First-principles data

- W5Rh6Pt (Immm, No. 71): r²SCAN electrons per atom (filled shells, W 5d) 4.8, band centre from the Fermi level (filled shells, W 5d) -3.23 eV, electrons per atom (filled shells, Rh 4d) 8.2, band centre from the Fermi level (filled shells, Rh 4d) -3.39 eV, electrons per atom (filled shells, Pt 5d) 8.8, band centre from the Fermi level (filled shells, Pt 5d) -4.17 eV
- AgCmSe2 (P-421m, No. 113): r²SCAN+rVV10 electrons per atom (filled shells, Ag 4d) 9.8, band centre from the valence band top (filled shells, Ag 4d) -3.64 eV, electrons per atom (filled shells, Cm 6d) 1.9, electrons per atom (filled shells, Cm 5f) 7.2, band centre from the valence band top (filled shells, Cm 5f) -3.02 eV, electrons per atom (filled shells, Se 4p) 4.6
- Ba2PaScAs4 (P2/m, No. 10): r²SCAN+rVV10 electrons per atom (filled shells, Ba 5p) 6.0, band centre from the valence band top (filled shells, Ba 5p) -13.17 eV, electrons per atom (filled shells, Pa 6d) 2.9, electrons per atom (filled shells, Pa 5f) 1.6, band centre from the valence band top (filled shells, Pa 5f) -1.04 eV, electrons per atom (filled shells, Sc 3d) 1.6
- BiCu3Ni4O12 (Im-3, No. 204): r²SCAN+U electrons per atom (filled shells, Ni 3d) 8.0, band centre from the Fermi level (filled shells, Ni 3d) -3.71 eV, electrons per atom (filled shells, O 2p) 5.0, band centre from the Fermi level (filled shells, O 2p) -3.42 eV
- IrWO6 (P21/c): r²SCAN electrons per atom (filled shells, Ir 5d) 6.0, band centre from the Fermi level (filled shells, Ir 5d) -5.57 eV, electrons per atom (filled shells, W 5d) 3.1, band centre from the Fermi level (filled shells, W 5d) -5.21 eV, electrons per atom (filled shells, O 2p) 4.8, band centre from the Fermi level (filled shells, O 2p) -3.78 eV
- Cs2UI5Br (Cm, No. 8): r²SCAN+U electrons per atom (filled shells, Cs 5p) 6.0, band centre from the valence band top (filled shells, Cs 5p) -7.57 eV, electrons per atom (filled shells, U 6d) 2.4, electrons per atom (filled shells, U 5f) 2.8, band centre from the valence band top (filled shells, U 5f) -0.66 eV, electrons per atom (filled shells, I 5p) 5.4
- MgZnSn2 (P4/mmm, No. 123): r²SCAN electrons per atom (filled shells, Zn 3d) 10, band centre from the Fermi level (filled shells, Zn 3d) -7.59 eV, electrons per atom (filled shells, Sn 5s) 1.7, band centre from the Fermi level (filled shells, Sn 5s) -7.09 eV, electrons per atom (filled shells, Sn 5p) 3.1, band centre from the Fermi level (filled shells, Sn 5p) -3.33 eV
- C18H12N2O2Pt (P21/c, No. 14): r²SCAN+rVV10 electrons per atom (filled shells, C 2p) 2.6, band centre from the valence band top (filled shells, C 2p) -5.68 eV, electrons per atom (filled shells, O 2p) 4.7, band centre from the valence band top (filled shells, O 2p) -4.84 eV
- Sr3SeO6 (R-3, No. 148): r²SCAN electrons per atom (filled shells, Se 4p) 1.3, band centre from the valence band top (filled shells, Se 4p) -5.63 eV, electrons per atom (filled shells, O 2p) 5.1, band centre from the valence band top (filled shells, O 2p) -1.90 eV
- SrZn2In2 (I4/mmm, No. 139): r²SCAN electrons per atom (filled shells, Zn 3d) 10, band centre from the Fermi level (filled shells, Zn 3d) -7.45 eV, electrons per atom (filled shells, In 5s) 1.5, band centre from the Fermi level (filled shells, In 5s) -5.71 eV, electrons per atom (filled shells, In 5p) 3.1, band centre from the Fermi level (filled shells, In 5p) -2.27 eV
- BaIn3Sn (Imm2, No. 44): r²SCAN electrons per atom (filled shells, Sn 5s) 1.3, band centre from the Fermi level (filled shells, Sn 5s) -7.77 eV, electrons per atom (filled shells, Sn 5p) 2.9, band centre from the Fermi level (filled shells, Sn 5p) -2.97 eV
- CsCrGeTe3 (P21/m, No. 11): r²SCAN+rVV10 electrons per atom (filled shells, Cs 5p) 6.0, band centre from the valence band top (filled shells, Cs 5p) -9.37 eV, electrons per atom (filled shells, Cr 3d) 4.8, band centre from the valence band top (filled shells, Cr 3d) -2.16 eV, electrons per atom (filled shells, Ge 4s) 1.7, band centre from the valence band top (filled shells, Ge 4s) -7.92 eV